Rb2Zn2AsSb (P-6m2, hexagonal); PBE0; cell volume per atom: 31.5 Å3/atom